Computed values

Within HSE06 on r2SCAN+rVV10 geometries, the 180° polarization domain wall on the (010) plane of orthorhombic Hf0.821Y0.089Nb0.089O2 (space group No. 29, Pca2_1) (opposite tetragonal pattern on the two sides, polar layers in registry, local Pbca structure, one random alloy configuration, 168-site supercell) (remark: not checked against measurements) is found to have a wall energy of -19 mJ/m².

the 180° DW on (31-40) in wurtzite-type AgI (an IDB* broken by a kink at every 3.5 cells, which steps forward by shifting these kinks along) was studied in LDA on r2SCAN+rVV10 geometries (remark: not checked against measurements; a lower form on the path isn't counted), where its wall energy equals 5.3 mJ/m².

Within HSE06 on r2SCAN+rVV10 geometries, the 180° domain wall on (11-20) in wurtzite Al0.667Mg0.167Zr0.167N (the armchair inversion boundary, one random arrangement of 240 sites) (remark: not checked against measurements) is found to have a wall energy of 225 mJ/m² and a mean barrier for the wall to move one step, held flat of 151 mJ/m².

Within HSE06 on r2SCAN+rVV10 geometries, the 180° polarization domain wall on the (010) plane of orthorhombic Hf0.5Zr0.5O2 (space group No. 29, Pca2_1) (with the tetragonal pattern reversed and the polar layers in register, which is locally Pbca, cations ordered in planes that alternate along c) (remark: not checked against measurements) is found to have a wall energy of -12.2 mJ/m².